low-density amorphous InGaZnO4 (4.75 g/cm³), Ga atom (bonded to 4 O at 1.82 to 1.91 Å), sample 6, generated by quenching, no defect introduced by LAK on r2SCAN geometries (remark: such values missed their lab check; a learned potential made the glass) → C_Q (e²qQ/h) of ⁷¹Ga 16.8 MHz
In-Ga-Zn oxide (amorphous, 1:3:2 metal atomic ratio), Ga atom (bonded to 5 O; 3.78 Å from the defect) at interstitial H (charge -1; as H on metal; nearest metals Ga at 1.6 Å, Ga at 2.4 Å, Zn at 2.4 Å, Ga at 2.8 Å and Zn at 2.9 Å) by HSE06 on r2SCAN geometries (remark: such values missed their lab check; a learned potential made the glass; usually not the lowest form at this charge; includes a lasting rearrangement of the glass) → C_Q (e²qQ/h) of ⁷¹Ga 26.3 MHz
In-Ga-Zn oxide (amorphous, 1:2:1 metal atomic ratio), Ga atom (bonded to 4 O; 3.38 Å from the defect) at an O vacancy holding two H (charge 0; as two H on metals; the missing O was bonded to 1 In, 2 Ga and 1 Zn; nearest metals Ga at 1.8 Å, Ga at 2.1 Å, In at 2.1 Å, Zn at 2.6 Å and Zn at 3.6 Å) by HSE06 on r2SCAN geometries (remark: such values missed their lab check; a learned potential made the glass) → C_Q (e²qQ/h) of ⁷¹Ga -8.3 MHz
In-Ga-Zn oxide (amorphous, 4:2:3 metal atomic ratio), Ga atom (bonded to 4 O at 1.81 to 1.91 Å), sample 4, generated by quenching, no defect introduced by LAK on r2SCAN geometries (remark: such values missed their lab check; a learned potential made the glass) → C_Q (e²qQ/h) of ⁷¹Ga 17.8 MHz
amorphous In-Ga oxide (In:Ga = 2:1), Ga atom (bonded to 5 O at 1.83 to 2.03 Å), defect-free, quenched sample 1 by LAK on r2SCAN geometries (remark: such values missed their lab check; a learned potential made the glass) → C_Q (e²qQ/h) of ⁷¹Ga 6.6 MHz
In-Ga-Zn oxide (amorphous, 2:2:1 metal atomic ratio), Ga atom (bonded to 4 O at 1.83 to 1.86 Å) (the 2nd highest in coupling of 3 such), sample 8, generated by quenching, no defect introduced by r2SCAN with semicore states (remark: such values missed their lab check; a learned potential made the glass) → C_Q (e²qQ/h) of ⁷¹Ga 7.1 MHz
In-Ga-Zn oxide (amorphous, 1:1:4 metal atomic ratio), Ga atom (bonded to 4 O at 1.82 to 1.90 Å), sample 1, generated by quenching, no defect introduced by r2SCAN (remark: such values missed their lab check; a learned potential made the glass) → C_Q (e²qQ/h) of ⁷¹Ga 7.4 MHz, electric field gradient asymmetry parameter 0.49
amorphous Ga-Zn oxide (Ga:Zn = 1:1), Ga atom (bonded to 4 O; 2.63 Å from the defect) at interstitial H (charge +1; as a hydroxyl; nearest metals Ga at 2.3 Å, Zn at 2.3 Å, Ga at 2.4 Å, Ga at 2.6 Å and Zn at 2.8 Å) by HSE06 on r2SCAN geometries (remark: such values missed their lab check; a learned potential made the glass) → C_Q (e²qQ/h) of ⁷¹Ga -17.1 MHz
amorphous Ga-Zn oxide (Ga:Zn = 5:1), Ga atom (bonded to 4 O at 1.82 to 1.93 Å), defect-free, quenched sample 1 by LAK on r2SCAN geometries (remark: such values missed their lab check; a learned potential made the glass) → C_Q (e²qQ/h) of ⁷¹Ga 26.4 MHz
In-Ga-Zn oxide (amorphous, 2:3:1 metal atomic ratio), Ga atom (bonded to 4 O; 3.96 Å from the defect) at an O vacancy holding one H (charge +1; as H on metal; the missing O was bonded to 1 In, 2 Ga and 1 Zn; nearest metals Ga at 2.0 Å, Ga at 2.2 Å, Zn at 2.2 Å, In at 2.6 Å and Ga at 2.9 Å) by HSE06 on r2SCAN geometries (remark: such values missed their lab check; a learned potential made the glass; includes a lasting rearrangement of the glass) → C_Q (e²qQ/h) of ⁷¹Ga 17.2 MHz
non-crystalline In-Ga oxide of metal composition In:Ga = 1:2, Ga atom (bonded to 5 O; 3.93 Å from the defect) at interstitial H (charge +1; as a hydroxyl; nearest metals Ga at 2.5 Å, Ga at 2.6 Å, In at 2.7 Å, Ga at 2.7 Å and In at 2.9 Å) by r2SCAN (remark: such values missed their lab check; a learned potential made the glass; includes a lasting rearrangement of the glass) → C_Q (e²qQ/h) of ⁷¹Ga 18.7 MHz, electric field gradient asymmetry parameter 0.88
Ga2O3 (amorphous), Ga atom (bonded to 6 O; to 5 O without the defect; 3.74 Å from the defect) at interstitial H (charge -1; as H on metal; nearest metals Ga at 1.5 Å, Ga at 3.0 Å, Ga at 3.1 Å, Ga at 3.1 Å and Ga at 3.2 Å) by HSE06 on r2SCAN geometries (remark: such values missed their lab check; a learned potential made the glass; usually not the lowest form at this charge; the sign means little, as η is near 1) → C_Q (e²qQ/h) of ⁷¹Ga -15.7 MHz
non-crystalline In-Ga oxide of metal composition In:Ga = 1:1, Ga atom (bonded to 5 O; 3.82 Å from the defect) at an O vacancy holding one H (charge -1; as H on metal; the missing O was bonded to 1 In and 2 Ga; nearest metals Ga at 1.9 Å, Ga at 2.1 Å, In at 2.2 Å, In at 3.5 Å and Ga at 3.7 Å) by HSE06 on r2SCAN geometries (remark: such values missed their lab check; a learned potential made the glass; metals trap two of the electrons, and in HSE06 such forms are almost never as stable as charge +1) → C_Q (e²qQ/h) of ⁷¹Ga 7.9 MHz
In-Ga-Zn oxide (amorphous, 1:3:6 metal atomic ratio), Ga atom (bonded to 4 O at 1.79 to 1.89 Å), sample 2, generated by quenching, no defect introduced by HSE06 on r2SCAN geometries (remark: such values missed their lab check; a learned potential made the glass) → C_Q (e²qQ/h) of ⁷¹Ga 21.2 MHz
In-Ga-Zn oxide (amorphous, 1:4:1 metal atomic ratio), Ga atom (bonded to 5 O; to 4 O without the defect; 3.70 Å from the defect) at an O vacancy (charge +2; the missing O was bonded to 1 In and 2 Ga; nearest metals Ga at 1.7 Å, Ga at 2.1 Å, In at 2.8 Å, Zn at 3.0 Å and Ga at 3.4 Å) by LAK on r2SCAN geometries (remark: such values missed their lab check; a learned potential made the glass) → C_Q (e²qQ/h) of ⁷¹Ga -9.0 MHz
In-Ga-Zn oxide (amorphous, 1:1:2 metal atomic ratio), Ga atom (bonded to 6 O; 3.73 Å from the defect) at an O vacancy holding one H (charge +1; as H on metal; the missing O was bonded to 1 In, 1 Ga and 2 Zn; nearest metals Zn at 1.9 Å, Zn at 1.9 Å, In at 2.3 Å, Ga at 2.9 Å and Ga at 3.6 Å) by HSE06 on r2SCAN geometries (remark: such values missed their lab check; a learned potential made the glass) → C_Q (e²qQ/h) of ⁷¹Ga 14.4 MHz
non-crystalline In-Ga oxide of metal composition In:Ga = 1:5, Ga atom (bonded to 4 O; 3.62 Å from the defect) at an O vacancy holding one H (charge -1; as H on metal; the missing O was bonded to 1 In and 2 Ga; nearest metals Ga at 1.9 Å, In at 2.0 Å, Ga at 2.4 Å, Ga at 3.4 Å and Ga at 3.6 Å) by HSE06 on r2SCAN geometries (remark: such values missed their lab check; a learned potential made the glass; metals trap two of the electrons, and in HSE06 such forms are almost never as stable as charge +1; the sign means little, as η is near 1) → C_Q (e²qQ/h) of ⁷¹Ga 19.7 MHz
In-Ga-Zn oxide (amorphous, 2:1:2 metal atomic ratio), Ga atom (bonded to 4 O; 2.34 Å from the defect) at interstitial H (charge +1; as a hydroxyl; nearest metals Ga at 2.3 Å, Zn at 2.5 Å, In at 2.5 Å, Ga at 2.6 Å and Zn at 2.9 Å) by r2SCAN (remark: such values missed their lab check; a learned potential made the glass) → C_Q (e²qQ/h) of ⁷¹Ga -10.4 MHz, electric field gradient asymmetry parameter 0.50
In-Ga-Zn oxide (amorphous, 5:1:6 metal atomic ratio), Ga atom (bonded to 4 O; 3.84 Å from the defect) at interstitial H (charge -1; as H on metal; nearest metals Zn at 1.7 Å, Zn at 1.7 Å, Zn at 1.8 Å, In at 2.9 Å and Zn at 3.3 Å) by LAK on r2SCAN geometries (remark: such values missed their lab check; a learned potential made the glass; usually not the lowest form at this charge; includes a lasting rearrangement of the glass) → C_Q (e²qQ/h) of ⁷¹Ga 8.5 MHz
amorphous In-Ga oxide (In:Ga = 3:1), Ga atom (bonded to 4 O; 2.90 Å from the defect) at an O vacancy holding one H (charge -1; as H on metal; the missing O was bonded to 1 In and 2 Ga; nearest metals Ga at 1.8 Å, In at 2.0 Å, Ga at 2.7 Å, Ga at 3.0 Å and Ga at 3.5 Å) by r2SCAN (remark: such values missed their lab check; a learned potential made the glass; it may ionize in a larger cell; metals trap two of the electrons, and in HSE06 such forms are almost never as stable as charge +1; the sign means little, as η is near 1) → C_Q (e²qQ/h) of ⁷¹Ga -10.8 MHz, electric field gradient asymmetry parameter 0.94
amorphous Ga-Zn oxide (Ga:Zn = 2:1), Ga atom (bonded to 5 O; 3.54 Å from the defect) at interstitial H (charge -1; as H on metal; nearest metals Zn at 1.6 Å, Zn at 1.7 Å, Zn at 2.4 Å, Zn at 2.8 Å and Ga at 3.5 Å) by HSE06 on r2SCAN geometries (remark: such values missed their lab check; a learned potential made the glass; usually not the lowest form at this charge; includes a lasting rearrangement of the glass) → C_Q (e²qQ/h) of ⁷¹Ga -16.6 MHz